crystal & symmetry & theory & result \\
\hline
C11H12O2S2 & P21 & r²SCAN+rVV10 & mean electron effective mass 3.60 m_e \\
CeY2NpO8 & No. 47 & r²SCAN+U & site moments (Np) 1.14 μB \\